Simulation summary

Within HSE06-D3(BJ)//r²SCAN+rVV10, the etch step SF4(g) → F (on 1 Si) + SF3 (on 1 Ge) (SF4 breaking its S-F bond) on Si₀.₅Ge₀.₅(100)-p(2×2) buckled-dimer surface, no adsorbates (1.22 nm² surface cell) (remark: not checked against measurements; one random arrangement of the alloy) is found to have an adsorption energy before reaction (negative if bound) of -0.40 eV and a reaction energy (from the separated reactants to the product) of -3.54 eV. An O atom (bonded to 3 In and 1 Zn; 2.95 Å from the defect) at interstitial H (charge -1; as a hydroxyl; nearest metals In at 2.5 Å, In at 2.6 Å, In at 2.8 Å, In at 2.9 Å and In at 3.3 Å) in amorphous ternary oxide containing indium and zinc in a mole ratio of 1 to 2 was studied in HSE06 on r²SCAN geometries (remark: such values missed their lab check; a learned potential made the glass; metals trap two of the electrons, and in HSE06 such forms are almost never as stable as charge +1; includes a lasting rearrangement of the glass), where its quadrupole coupling C_Q of ¹⁷O equals -2.25 MHz.